Relaxed structures from a DFT study of Cu substituting for Sc at the coincidence interface of Al3Sc(111) with Ru(0001)

They can include metastable forms and reference structures, such as a clean host or a free molecule. Learned potentials proposed many of the starting structures, and made any amorphous part.

A periodic cell (Al54CuRu52Sc17), relaxed in r2SCAN with the first 25 atoms held:
124
Lattice="8.6688 5.0049 0 -8.6688 5.0049 0 0 0 22.5399" pbc="T T T"
Ru -1.45 5.388 18.533
Ru 0.716 7.213 18.533
Ru -1.947 8.177 18.533
Ru -0.723 2.644 18.589
Ru -3.371 3.463 18.593
Ru 3.981 3.914 18.589
Ru -5.94 4.21 18.589
Ru 1.167 4.574 18.629
Ru 6.015 5.798 18.593
Ru -3.961 6.318 18.629
Ru 3.344 6.512 18.593
Ru 0.113 9.886 18.629
Ru 1.996 1.921 18.665
Al 3.461 2.65 20.705
Al -2.259 2.723 20.696
Al 0.632 2.825 20.705
Al 4.818 5.204 20.696
Al -6.774 5.293 20.705
Al 3.428 7.845 20.696
Al -0.73 5.262 20.84
Al -2.417 7.616 20.84
Al 0.465 7.9 20.84
Sc -3.724 5.145 20.895
Sc 7.648 5.263 20.895
Sc 2.064 5.365 20.895
Al 0.551 1.096 0.644
Al 1.998 3.586 0.645
Al -5.235 6.092 0.647
Al -3.778 3.57 0.676
Sc -0.883 3.573 0.663
Sc 4.861 3.589 0.662
Al -2.32 6.084 0.682
Al 0.547 6.118 0.681
Al 3.454 6.112 0.676
Al 6.307 6.098 0.677
Al -0.915 8.582 0.683
Sc 2.004 8.616 0.662
Al -0.896 1.928 3.037
Sc 1.991 1.925 3.017
Al -5.237 4.43 3.037
Al -2.334 4.424 3.048
Al 0.547 4.426 3.035
Al 3.438 4.424 3.038
Al 6.316 4.421 3.047
Al -3.789 6.931 3.036
Sc -0.898 6.93 3.039
Al 1.991 6.941 3.048
Sc 4.881 6.931 3.04
Al 0.547 9.433 3.034
Al -2.343 2.77 5.41
Al 0.546 2.766 5.403
Al 3.437 2.759 5.402
Al -6.684 5.263 5.404
Sc -3.792 5.264 5.415
Al -0.901 5.261 5.406
Sc 1.989 5.261 5.415
Al 4.884 5.259 5.409
Sc 7.77 5.267 5.415
Al -2.348 7.769 5.404
Al 0.549 7.768 5.405
Al 3.427 7.765 5.41
Al 0.516 1.115 7.79
Al -3.835 3.605 7.769
Sc -0.9 3.646 7.772
Al 2.019 3.611 7.789
Sc 4.918 3.573 7.77
Al -5.241 6.066 7.786
Al -2.383 6.082 7.808
Al 0.575 6.075 7.805
Al 3.447 6.061 7.767
Al 6.346 6.136 7.763
Al -0.899 8.645 7.807
Sc 1.942 8.581 7.775
Cu 4.877 6.932 9.617
Sc 1.994 1.927 10.137
Sc -0.897 6.933 10.126
Al 6.503 4.763 10.241
Al 2.173 6.601 10.248
Al -1.065 2.278 10.279
Al -5.47 4.113 10.288
Al -2.727 4.432 10.252
Al 0.564 4.423 10.267
Al 3.817 4.396 10.279
Al -3.793 6.927 10.27
Al 0.521 9.469 10.271
Ru 4.889 6.92 12.258
Ru -1.104 1.038 12.352
Ru 3.543 2.35 12.359
Ru 0.844 3.042 12.358
Ru -1.721 3.815 12.389
Ru 5.501 4.181 12.386
Ru -4.363 4.671 12.361
Ru 2.787 5.043 12.361
Ru -7.068 5.367 12.359
Ru 0.233 5.79 12.351
Ru -2.439 6.513 12.353
Ru 2.215 7.758 12.394
Ru -0.471 8.461 12.357
Ru -3.326 3.441 14.409
Ru -1.336 5.374 14.44
Ru 5.979 5.762 14.407
Ru 3.339 6.555 14.411
Ru 0.668 7.311 14.442
Ru -2.01 8.08 14.44
Ru 1.995 1.918 14.465
Ru -0.667 2.638 14.455
Ru 3.955 3.863 14.455
Ru -5.966 4.256 14.458
Ru 1.294 4.579 14.457
Ru -8.625 4.984 14.456
Ru -4.017 6.198 14.457
Ru -1.092 1.109 16.51
Ru 3.532 2.334 16.528
Ru 0.869 3.043 16.528
Ru -1.797 3.823 16.506
Ru 5.54 4.254 16.507
Ru -4.426 4.655 16.513
Ru 2.837 5 16.511
Ru -7.083 5.389 16.529
Ru 0.194 5.748 16.487
Ru -2.457 6.573 16.486
Ru 4.887 6.924 16.492
Ru 2.244 7.694 16.507
Ru -0.418 8.455 16.486

A periodic cell (Al54CuRu52Sc17), relaxed in r2SCAN with the first 25 atoms held:
124
Lattice="8.6688 5.0049 0 -8.6688 5.0049 0 0 0 22.5399" pbc="T T T"
Ru -1.45 5.388 18.533
Ru 0.716 7.213 18.533
Ru -1.947 8.177 18.533
Ru -0.723 2.644 18.589
Ru -3.371 3.463 18.593
Ru 3.981 3.914 18.589
Ru -5.94 4.21 18.589
Ru 1.167 4.574 18.629
Ru 6.015 5.798 18.593
Ru -3.961 6.318 18.629
Ru 3.344 6.512 18.593
Ru 0.113 9.886 18.629
Ru 1.996 1.921 18.665
Al 3.461 2.65 20.705
Al -2.259 2.723 20.696
Al 0.632 2.825 20.705
Al 4.818 5.204 20.696
Al -6.774 5.293 20.705
Al 3.428 7.845 20.696
Al -0.73 5.262 20.84
Al -2.417 7.616 20.84
Al 0.465 7.9 20.84
Sc -3.724 5.145 20.895
Sc 7.648 5.263 20.895
Sc 2.064 5.365 20.895
Al 0.549 1.095 0.648
Al 1.998 3.587 0.649
Al -3.779 3.572 0.678
Sc -0.884 3.574 0.661
Sc 4.86 3.59 0.662
Al -5.234 6.092 0.65
Al -2.321 6.085 0.686
Al 0.547 6.119 0.686
Al 3.452 6.112 0.677
Al 6.308 6.099 0.679
Al -0.916 8.583 0.687
Sc 2.003 8.618 0.661
Al -0.899 1.929 3.038
Sc 1.991 1.925 3.024
Al -5.238 4.427 3.039
Al 0.548 4.426 3.039
Al 3.439 4.427 3.039
Al -3.79 6.931 3.04
Sc 4.88 6.93 3.038
Al 0.544 9.435 3.038
Al -2.335 4.423 3.052
Al 6.317 4.424 3.052
Sc -0.899 6.931 3.059
Al 1.991 6.941 3.052
Al -2.351 2.764 5.412
Al 0.541 2.767 5.403
Al 3.439 2.762 5.403
Al -6.684 5.259 5.404
Sc -3.79 5.267 5.426
Al -0.906 5.265 5.423
Sc 1.987 5.264 5.428
Al 4.882 5.27 5.412
Sc 7.767 5.263 5.428
Al -2.343 7.77 5.423
Al 0.544 7.763 5.423
Al 3.436 7.761 5.412
Sc 4.883 3.623 7.749
Al 0.518 1.086 7.793
Al -3.811 3.619 7.807
Sc -0.927 3.592 7.751
Al 1.992 3.623 7.79
Al -5.218 6.083 7.79
Al -2.339 6.128 7.849
Al 0.512 6.095 7.847
Al 3.422 6.074 7.81
Al 6.345 6.11 7.81
Sc 2.003 8.586 7.751
Al -0.884 8.581 7.851
Cu -0.904 6.928 9.993
Sc 1.992 1.934 10.098
Sc 4.868 6.947 10.149
Al -0.881 2.203 10.229
Al -5.493 4.318 10.236
Al 3.661 4.279 10.225
Al 0.491 4.447 10.244
Al 6.575 4.399 10.215
Al -2.435 4.675 10.226
Al 1.806 6.746 10.223
Al -3.733 6.985 10.246
Al 0.544 9.392 10.246
Ru -1.171 1.035 12.324
Ru 3.535 2.361 12.325
Ru 0.838 3.028 12.324
Ru -4.327 4.61 12.332
Ru 2.817 5.101 12.332
Ru -7.053 5.368 12.325
Ru 0.211 5.833 12.299
Ru -2.393 6.509 12.303
Ru -0.505 8.42 12.298
Ru -1.775 3.746 12.378
Ru 5.468 4.256 12.376
Ru 2.303 7.746 12.382
Ru 4.887 6.918 12.571
Ru 1.995 1.918 14.44
Ru -0.659 2.623 14.441
Ru 3.936 3.861 14.44
Ru -5.958 4.271 14.442
Ru 1.29 4.596 14.407
Ru -1.333 5.367 14.415
Ru -4.002 6.192 14.409
Ru 0.672 7.318 14.414
Ru -2.018 8.08 14.414
Ru 0.03 9.974 14.407
Ru -3.321 3.484 14.498
Ru 6.015 5.734 14.496
Ru 3.296 6.537 14.499
Ru -1.062 1.103 16.523
Ru 3.536 2.326 16.52
Ru 0.873 3.051 16.52
Ru -1.769 3.829 16.516
Ru 5.532 4.226 16.517
Ru -4.436 4.684 16.525
Ru 2.817 4.976 16.523
Ru -7.091 5.389 16.52
Ru 0.196 5.751 16.469
Ru -2.456 6.57 16.469
Ru 4.887 6.923 16.52
Ru 2.224 7.715 16.517
Ru -0.42 8.455 16.469

A periodic cell (Al54CuRu52Sc17), relaxed in r2SCAN with the first 25 atoms held:
124
Lattice="8.6688 5.0049 0 -8.6688 5.0049 0 0 0 22.5399" pbc="T T T"
Ru -1.45 5.388 18.533
Ru 0.716 7.213 18.533
Ru -1.947 8.177 18.533
Ru -0.723 2.644 18.589
Ru -3.371 3.463 18.593
Ru 3.981 3.914 18.589
Ru -5.94 4.21 18.589
Ru 1.167 4.574 18.629
Ru 6.015 5.798 18.593
Ru -3.961 6.318 18.629
Ru 3.344 6.512 18.593
Ru 0.113 9.886 18.629
Ru 1.996 1.921 18.665
Al 3.461 2.65 20.705
Al -2.259 2.723 20.696
Al 0.632 2.825 20.705
Al 4.818 5.204 20.696
Al -6.774 5.293 20.705
Al 3.428 7.845 20.696
Al -0.73 5.262 20.84
Al -2.417 7.616 20.84
Al 0.465 7.9 20.84
Sc -3.724 5.145 20.895
Sc 7.648 5.263 20.895
Sc 2.064 5.365 20.895
Al 0.551 1.097 0.653
Al -3.779 3.572 0.679
Sc -0.883 3.575 0.664
Al 1.999 3.587 0.654
Sc 4.862 3.59 0.664
Al -5.236 6.093 0.654
Al -2.321 6.084 0.686
Al 0.55 6.117 0.686
Al 3.453 6.111 0.679
Al 6.309 6.099 0.681
Al -0.915 8.584 0.687
Sc 2.003 8.618 0.663
Al -0.896 1.93 3.045
Al -5.237 4.428 3.045
Al 0.549 4.426 3.042
Al 3.44 4.426 3.046
Al -3.789 6.932 3.043
Sc -0.898 6.93 3.045
Sc 4.883 6.931 3.043
Al 0.547 9.435 3.042
Sc 1.992 1.926 3.051
Al -2.335 4.423 3.05
Al 6.317 4.424 3.05
Al 1.994 6.942 3.051
Al -2.349 2.767 5.417
Al 0.549 2.763 5.443
Al 3.435 2.76 5.444
Al -6.681 5.265 5.443
Sc -3.797 5.267 5.425
Al -0.901 5.254 5.404
Sc 1.993 5.254 5.425
Al 4.885 5.267 5.417
Sc 7.775 5.273 5.426
Al -2.35 7.775 5.405
Al 0.557 7.769 5.404
Al 3.434 7.761 5.417
Al -3.839 3.613 7.797
Sc -0.959 3.649 7.774
Sc 4.953 3.623 7.775
Al -2.399 6.1 7.782
Al 0.568 6.053 7.78
Al 3.444 6.051 7.796
Al 6.354 6.138 7.796
Sc 1.971 8.528 7.777
Al -0.873 8.65 7.782
Al 0.554 1.133 7.858
Al 2.016 3.569 7.857
Al -5.273 6.091 7.855
Cu 1.992 1.917 10.014
Sc -0.903 6.935 10.071
Sc 4.869 6.942 10.148
Al -0.735 2.178 10.237
Al 3.559 4.154 10.237
Al 0.633 4.386 10.247
Al -5.538 4.455 10.242
Al -2.564 4.577 10.201
Al 6.56 4.561 10.192
Al 1.967 6.667 10.2
Al -3.863 6.879 10.25
Al 0.53 9.537 10.253
Ru -1.171 1.04 12.327
Ru 3.499 2.341 12.321
Ru 0.876 3.01 12.318
Ru -4.331 4.61 12.334
Ru 2.822 5.098 12.336
Ru -7.056 5.408 12.324
Ru 0.245 5.814 12.305
Ru -2.427 6.492 12.311
Ru -0.496 8.46 12.313
Ru -1.773 3.758 12.367
Ru 5.477 4.247 12.362
Ru 2.294 7.743 12.37
Ru 4.888 6.921 12.57
Ru -0.652 2.638 14.431
Ru 3.947 3.85 14.431
Ru -5.973 4.268 14.434
Ru 1.294 4.58 14.421
Ru -8.627 4.983 14.422
Ru -1.328 5.365 14.408
Ru -4.018 6.196 14.424
Ru 0.675 7.321 14.409
Ru -2.022 8.079 14.408
Ru 1.995 1.918 14.474
Ru -3.309 3.49 14.49
Ru 6.014 5.722 14.487
Ru 3.288 6.545 14.491
Ru -1.07 1.109 16.518
Ru 3.539 2.329 16.523
Ru 0.87 3.053 16.523
Ru -1.767 3.83 16.515
Ru 5.53 4.226 16.516
Ru -4.437 4.675 16.52
Ru 2.825 4.98 16.519
Ru -7.091 5.385 16.523
Ru 0.198 5.753 16.468
Ru -2.454 6.568 16.467
Ru 4.887 6.923 16.512
Ru 2.225 7.717 16.516
Ru -0.422 8.455 16.468

A periodic cell (Al54CuRu52Sc17), relaxed in r2SCAN with the first 25 atoms held:
124
Lattice="8.6688 5.0049 0 -8.6688 5.0049 0 0 0 22.5399" pbc="T T T"
Ru -1.45 5.388 18.533
Ru 0.716 7.213 18.533
Ru -1.947 8.177 18.533
Ru -0.723 2.644 18.589
Ru -3.371 3.463 18.593
Ru 3.981 3.914 18.589
Ru -5.94 4.21 18.589
Ru 1.167 4.574 18.629
Ru 6.015 5.798 18.593
Ru -3.961 6.318 18.629
Ru 3.344 6.512 18.593
Ru 0.113 9.886 18.629
Ru 1.996 1.921 18.665
Al 3.461 2.65 20.705
Al -2.259 2.723 20.696
Al 0.632 2.825 20.705
Al 4.818 5.204 20.696
Al -6.774 5.293 20.705
Al 3.428 7.845 20.696
Al -0.73 5.262 20.84
Al -2.417 7.616 20.84
Al 0.465 7.9 20.84
Sc -3.724 5.145 20.895
Sc 7.648 5.263 20.895
Sc 2.064 5.365 20.895
Al 0.543 1.105 0.644
Al 1.992 3.595 0.64
Al -5.242 6.1 0.645
Al -3.787 3.582 0.676
Sc -0.891 3.584 0.661
Sc 4.854 3.599 0.662
Al -2.328 6.093 0.678
Al 0.541 6.128 0.678
Al 3.447 6.122 0.672
Al 6.3 6.109 0.669
Al -0.922 8.593 0.682
Sc 1.997 8.628 0.677
Al -0.907 1.947 3.034
Sc 1.98 1.944 3.012
Al -5.245 4.449 3.048
Al -2.352 4.438 3.041
Al 0.534 4.442 3.028
Al 3.431 4.441 3.032
Al 6.308 4.437 3.042
Sc -0.911 6.946 3.029
Sc 4.872 6.944 3.024
Al -3.804 6.951 3.036
Al 0.531 9.455 3.047
Al 1.98 6.955 3.054
Al -2.39 2.795 5.406
Al 0.52 2.778 5.402
Al 3.428 2.774 5.408
Sc 1.976 5.249 5.388
Sc -3.795 5.302 5.408
Al -0.913 5.284 5.389
Al 4.856 5.292 5.402
Sc 7.728 5.312 5.408
Al -2.346 7.803 5.398
Al 0.588 7.818 5.438
Al 3.37 7.808 5.446
Al -6.703 5.245 5.462
Al 0.55 6.095 7.731
Al 0.538 1.109 7.773
Al -3.995 3.632 7.773
Al 1.991 3.643 7.777
Sc 4.933 3.637 7.761
Sc -0.976 3.666 7.752
Al -5.314 6.061 7.775
Al -2.405 6.125 7.756
Al 3.393 6.11 7.756
Al 6.304 6.17 7.771
Al -0.754 8.673 7.759
Cu 1.872 8.073 8.464
Sc -0.927 6.938 10.039
Sc 1.957 2 10.102
Sc 4.813 6.944 10.105
Al -0.936 2.143 10.177
Al 3.704 4.257 10.25
Al -5.525 4.365 10.201
Al 0.366 4.382 10.246
Al -2.602 4.559 10.178
Al 6.541 4.563 10.177
Al -3.826 6.901 10.223
Al 0.503 9.51 10.219
Al 1.944 6.475 10.319
Ru -1.162 1.035 12.328
Ru 3.547 2.356 12.34
Ru 0.833 3.034 12.34
Ru -4.341 4.599 12.328
Ru -7.051 5.36 12.315
Ru 0.243 5.798 12.322
Ru -2.429 6.494 12.312
Ru -0.484 8.448 12.313
Ru -1.765 3.759 12.357
Ru 5.494 4.227 12.379
Ru 2.835 5.063 12.367
Ru 2.298 7.74 12.37
Ru 4.901 6.915 12.552
Ru 1.997 1.913 14.442
Ru -0.662 2.632 14.442
Ru -5.962 4.257 14.442
Ru 1.302 4.576 14.435
Ru -1.331 5.361 14.415
Ru -4.013 6.178 14.431
Ru 0.678 7.318 14.413
Ru -2.009 8.068 14.411
Ru 0.039 9.985 14.425
Ru -3.315 3.483 14.485
Ru 3.96 3.85 14.454
Ru 6.018 5.727 14.486
Ru 3.303 6.539 14.485
Ru -1.066 1.105 16.521
Ru 3.534 2.322 16.524
Ru 0.874 3.043 16.524
Ru -1.773 3.828 16.516
Ru 5.54 4.226 16.519
Ru -4.437 4.67 16.523
Ru 2.828 4.979 16.524
Ru -7.086 5.386 16.52
Ru 0.197 5.751 16.472
Ru -2.453 6.566 16.471
Ru 4.89 6.922 16.515
Ru 2.228 7.71 16.516
Ru -0.418 8.452 16.471

A slab (Al54CuRu52Sc17), relaxed in r2SCAN with the first 25 atoms held:
124
Lattice="8.6688 5.0049 0 -8.6688 5.0049 0 0 0 33.41" pbc="T T F"
Ru -1.451 5.388 12.631
Ru 0.715 7.212 12.631
Ru -1.948 8.176 12.631
Ru -0.724 2.643 12.686
Ru -3.372 3.462 12.69
Ru 3.98 3.913 12.686
Ru -5.941 4.21 12.686
Ru 1.166 4.573 12.726
Ru 6.014 5.797 12.69
Ru -3.962 6.317 12.726
Ru 3.343 6.512 12.69
Ru 0.112 9.886 12.726
Ru 1.995 1.92 12.762
Al 3.46 2.649 14.802
Al -2.259 2.723 14.794
Al 0.631 2.825 14.802
Al 4.817 5.203 14.794
Al -6.775 5.292 14.802
Al 3.427 7.845 14.794
Al -0.731 5.261 14.937
Al -2.418 7.616 14.937
Al 0.465 7.899 14.937
Sc -3.725 5.145 14.993
Sc 7.647 5.262 14.993
Sc 2.063 5.365 14.993
Ru -1.111 1.146 6.503
Ru 3.547 2.308 6.502
Ru 0.882 3.063 6.501
Ru -1.789 3.835 6.504
Ru 5.547 4.231 6.504
Ru -4.45 4.615 6.504
Ru 2.883 4.991 6.504
Ru -7.111 5.382 6.501
Ru 0.206 5.763 6.5
Ru -2.447 6.547 6.5
Ru 4.885 6.921 6.505
Ru 2.225 7.691 6.505
Ru -0.441 8.453 6.5
Ru 1.996 1.917 8.514
Ru -0.673 2.674 8.518
Ru -3.346 3.463 8.523
Ru 3.986 3.849 8.519
Ru -5.995 4.233 8.518
Ru 1.317 4.597 8.515
Ru -1.354 5.377 8.508
Ru 6.005 5.769 8.523
Ru -4.012 6.169 8.516
Ru 3.327 6.527 8.523
Ru 0.674 7.295 8.507
Ru -2.001 8.093 8.507
Ru 0.013 9.999 8.515
Ru -1.085 1.122 10.612
Ru 3.532 2.323 10.617
Ru 0.874 3.05 10.616
Ru -1.797 3.832 10.609
Ru 5.547 4.246 10.61
Ru -4.445 4.656 10.614
Ru 2.841 4.984 10.613
Ru -7.094 5.39 10.616
Ru 0.193 5.745 10.581
Ru -2.46 6.573 10.581
Ru 4.883 6.925 10.595
Ru 2.233 7.689 10.609
Ru -0.419 8.456 10.58
Al 0.55 1.098 17.285
Al -3.781 3.57 17.307
Sc -0.883 3.574 17.294
Al 1.998 3.586 17.285
Sc 4.859 3.59 17.294
Al -5.238 6.095 17.285
Al -2.322 6.084 17.318
Al 0.547 6.118 17.318
Al 3.451 6.113 17.308
Al 6.305 6.101 17.308
Al -0.917 8.584 17.318
Sc 2.001 8.62 17.293
Al -0.9 1.93 19.667
Sc 1.991 1.926 19.665
Al -5.237 4.428 19.669
Al -2.335 4.424 19.677
Al 0.548 4.431 19.664
Al 3.436 4.429 19.667
Al 6.313 4.424 19.674
Al -3.79 6.929 19.666
Sc -0.9 6.932 19.67
Al 1.99 6.946 19.674
Sc 4.88 6.933 19.66
Al 0.543 9.435 19.665
Al -2.344 2.765 22.027
Al 0.544 2.764 22.037
Al 3.432 2.764 22.043
Al -6.682 5.268 22.045
Sc -3.8 5.272 22.045
Al -0.901 5.266 22.032
Sc 1.987 5.263 22.038
Al 4.875 5.268 22.027
Sc 7.768 5.27 22.037
Al -2.348 7.765 22.03
Al 0.542 7.771 22.027
Al 3.434 7.774 22.026
Sc 4.915 3.622 24.349
Al -3.806 3.638 24.435
Sc -0.935 3.617 24.356
Al -2.385 6.095 24.442
Al 0.564 6.071 24.436
Al 3.412 6.069 24.435
Al 6.359 6.099 24.433
Al -0.884 8.642 24.435
Sc 1.989 8.561 24.351
Al 0.534 1.085 24.457
Al 1.995 3.61 24.461
Al -5.26 6.115 24.531
Cu 1.698 2.086 26.506
Sc -0.886 6.943 26.723
Sc 4.882 6.93 26.716
Al -0.903 1.897 26.839
Al 3.387 4.412 26.8
Al -5.196 4.464 26.796
Al 0.574 4.453 26.845
Al -3.787 6.893 26.8
Al 0.538 9.496 26.807
Al -2.371 4.455 26.89
Al 6.359 4.452 26.877
Al 1.997 6.899 26.875

A slab (Al54CuRu52Sc17), relaxed in r2SCAN with the first 25 atoms held:
124
Lattice="8.6688 5.0049 0 -8.6688 5.0049 0 0 0 33.41" pbc="T T F"
Ru -1.451 5.388 12.631
Ru 0.715 7.212 12.631
Ru -1.948 8.176 12.631
Ru -0.724 2.643 12.686
Ru -3.372 3.462 12.69
Ru 3.98 3.913 12.686
Ru -5.941 4.21 12.686
Ru 1.166 4.573 12.726
Ru 6.014 5.797 12.69
Ru -3.962 6.317 12.726
Ru 3.343 6.512 12.69
Ru 0.112 9.886 12.726
Ru 1.995 1.92 12.762
Al 3.46 2.649 14.802
Al -2.259 2.723 14.794
Al 0.631 2.825 14.802
Al 4.817 5.203 14.794
Al -6.775 5.292 14.802
Al 3.427 7.845 14.794
Al -0.731 5.261 14.937
Al -2.418 7.616 14.937
Al 0.465 7.899 14.937
Sc -3.725 5.145 14.993
Sc 7.647 5.262 14.993
Sc 2.063 5.365 14.993
Ru -1.111 1.146 6.503
Ru 3.547 2.309 6.502
Ru 0.882 3.063 6.5
Ru -1.789 3.835 6.504
Ru 5.547 4.231 6.504
Ru -4.45 4.615 6.504
Ru 2.883 4.991 6.504
Ru -7.111 5.382 6.5
Ru 0.207 5.763 6.5
Ru -2.447 6.547 6.5
Ru 4.885 6.921 6.505
Ru 2.225 7.691 6.505
Ru -0.441 8.453 6.5
Ru 1.996 1.917 8.514
Ru -0.673 2.674 8.518
Ru -3.346 3.463 8.523
Ru 3.986 3.849 8.519
Ru -5.995 4.233 8.517
Ru 1.317 4.597 8.515
Ru -1.354 5.377 8.508
Ru 6.005 5.769 8.523
Ru -4.012 6.169 8.516
Ru 3.327 6.527 8.523
Ru 0.674 7.295 8.507
Ru -2.001 8.093 8.507
Ru 0.013 9.999 8.514
Ru -1.085 1.122 10.612
Ru 3.532 2.323 10.616
Ru 0.874 3.05 10.616
Ru -1.798 3.832 10.609
Ru 5.547 4.247 10.61
Ru -4.445 4.656 10.613
Ru 2.841 4.984 10.613
Ru -7.094 5.39 10.616
Ru 0.192 5.745 10.581
Ru -2.46 6.573 10.581
Ru 4.883 6.925 10.595
Ru 2.233 7.689 10.608
Ru -0.419 8.456 10.58
Al 0.55 1.097 17.286
Al -3.78 3.568 17.308
Sc -0.883 3.573 17.295
Al 1.998 3.585 17.287
Sc 4.859 3.588 17.295
Al -5.238 6.094 17.286
Al -2.321 6.083 17.318
Al 0.549 6.117 17.32
Al 3.452 6.112 17.309
Al 6.306 6.099 17.31
Al -0.917 8.584 17.32
Sc 2.001 8.618 17.294
Al -0.898 1.926 19.67
Sc 1.991 1.924 19.667
Al -5.237 4.425 19.67
Al -2.333 4.421 19.676
Al 0.55 4.428 19.667
Al 3.438 4.428 19.669
Al 6.315 4.423 19.679
Al -3.788 6.93 19.668
Sc -0.898 6.931 19.672
Al 1.992 6.943 19.676
Sc 4.882 6.931 19.663
Al 0.542 9.435 19.668
Al -2.341 2.758 22.03
Al 0.548 2.761 22.046
Al 3.436 2.762 22.039
Al -6.679 5.266 22.047
Sc -3.792 5.267 22.038
Al -0.897 5.266 22.033
Sc 1.99 5.261 22.042
Al 4.878 5.263 22.033
Al -2.347 7.767 22.033
Al 0.544 7.772 22.031
Al 3.436 7.768 22.027
Sc 7.776 5.272 22.052
Al -3.811 3.633 24.435
Sc -0.942 3.616 24.354
Sc 4.904 3.617 24.358
Al -2.386 6.095 24.44
Al 0.56 6.069 24.441
Al 3.408 6.07 24.439
Al 6.354 6.093 24.443
Al -0.892 8.641 24.443
Sc 1.985 8.56 24.354
Al 0.565 1.109 24.542
Al 1.979 3.608 24.463
Al -5.23 6.087 24.455
Cu 2.315 2.104 26.504
Sc -0.912 6.927 26.727
Sc 4.853 6.943 26.724
Al -0.918 1.883 26.8
Al 0.583 4.411 26.81
Al -5.237 4.498 26.803
Al 3.4 4.459 26.847
Al -3.782 6.902 26.85
Al 0.492 9.458 26.806
Al -2.387 4.449 26.877
Al 6.335 4.45 26.898
Al 1.971 6.902 26.881

A slab (Al54CuRu52Sc17), relaxed in r2SCAN with the first 25 atoms held:
124
Lattice="8.6688 5.0049 0 -8.6688 5.0049 0 0 0 33.41" pbc="T T F"
Ru -1.451 5.388 12.631
Ru 0.715 7.212 12.631
Ru -1.948 8.176 12.631
Ru -0.724 2.643 12.686
Ru -3.372 3.462 12.69
Ru 3.98 3.913 12.686
Ru -5.941 4.21 12.686
Ru 1.166 4.573 12.726
Ru 6.014 5.797 12.69
Ru -3.962 6.317 12.726
Ru 3.343 6.512 12.69
Ru 0.112 9.886 12.726
Ru 1.995 1.92 12.762
Al 3.46 2.649 14.802
Al -2.259 2.723 14.794
Al 0.631 2.825 14.802
Al 4.817 5.203 14.794
Al -6.775 5.292 14.802
Al 3.427 7.845 14.794
Al -0.731 5.261 14.937
Al -2.418 7.616 14.937
Al 0.465 7.899 14.937
Sc -3.725 5.145 14.993
Sc 7.647 5.262 14.993
Sc 2.063 5.365 14.993
Ru -1.111 1.146 6.503
Ru 3.547 2.308 6.502
Ru 0.882 3.063 6.501
Ru -1.789 3.834 6.504
Ru 5.547 4.231 6.504
Ru -4.45 4.615 6.504
Ru 2.883 4.991 6.504
Ru -7.11 5.382 6.501
Ru 0.206 5.763 6.5
Ru -2.447 6.547 6.5
Ru 4.885 6.921 6.505
Ru 2.225 7.691 6.505
Ru -0.441 8.453 6.5
Ru 1.996 1.917 8.515
Ru -0.673 2.674 8.518
Ru -3.346 3.463 8.523
Ru 3.986 3.849 8.519
Ru -5.994 4.233 8.517
Ru 1.317 4.597 8.515
Ru -1.354 5.377 8.508
Ru 6.005 5.769 8.523
Ru -4.012 6.169 8.516
Ru 3.328 6.527 8.523
Ru 0.674 7.295 8.507
Ru -2.001 8.093 8.507
Ru 0.013 9.999 8.514
Ru -1.085 1.122 10.612
Ru 3.532 2.323 10.617
Ru 0.874 3.05 10.616
Ru -1.798 3.832 10.609
Ru 5.547 4.246 10.61
Ru -4.445 4.656 10.614
Ru 2.841 4.984 10.613
Ru -7.094 5.389 10.617
Ru 0.193 5.745 10.581
Ru -2.46 6.573 10.581
Ru 4.883 6.925 10.595
Ru 2.233 7.689 10.608
Ru -0.419 8.456 10.58
Al 0.55 1.097 17.283
Al -3.779 3.57 17.31
Sc -0.881 3.573 17.294
Al 1.999 3.586 17.284
Sc 4.859 3.589 17.294
Al -5.235 6.094 17.285
Al -2.321 6.083 17.32
Al 0.549 6.118 17.319
Al 3.454 6.114 17.31
Al 6.306 6.1 17.311
Al -0.917 8.583 17.319
Sc 2.002 8.62 17.293
Al -0.897 1.93 19.669
Sc 1.992 1.925 19.655
Al -5.233 4.429 19.67
Al -2.335 4.425 19.679
Al 0.548 4.429 19.662
Al 3.438 4.425 19.668
Al 6.315 4.42 19.678
Al -3.788 6.929 19.666
Sc -0.897 6.93 19.671
Al 1.992 6.944 19.678
Sc 4.881 6.932 19.672
Al 0.546 9.434 19.663
Al -2.343 2.761 22.047
Al 0.546 2.76 22.025
Al 3.437 2.764 22.026
Al -6.675 5.266 22.03
Al -0.903 5.264 22.031
Sc 1.993 5.266 22.038
Al 4.879 5.263 22.041
Sc 7.767 5.267 22.037
Al -2.347 7.768 22.027
Al 0.547 7.767 22.027
Al 3.436 7.767 22.047
Sc -3.791 5.254 22.052
Al 0.504 1.097 24.438
Sc -0.865 3.624 24.353
Al 2.003 3.637 24.433
Sc 4.877 3.564 24.356
Al -5.215 6.079 24.441
Al -2.37 6.074 24.443
Al 0.584 6.103 24.436
Al -0.917 8.642 24.432
Sc 1.952 8.631 24.352
Al -3.789 3.572 24.544
Al 3.418 6.103 24.459
Al 6.338 6.099 24.453
Cu 4.889 6.565 26.498
Sc 1.974 1.956 26.724
Sc -0.891 6.959 26.721
Al -0.955 1.906 26.803
Al 6.358 4.449 26.847
Al -5.204 4.482 26.804
Al -2.379 4.474 26.803
Al 3.397 4.453 26.848
Al 2.038 6.912 26.8
Al 0.571 4.475 26.879
Al -3.792 6.922 26.895
Al 0.513 9.479 26.878
